Simulation summary

Crystal & Space group & Method & Calculated band gap [eV] \\
\hline
Mg$_3$PtPd & Cmcm & r2SCAN+SOC & 0.0 \\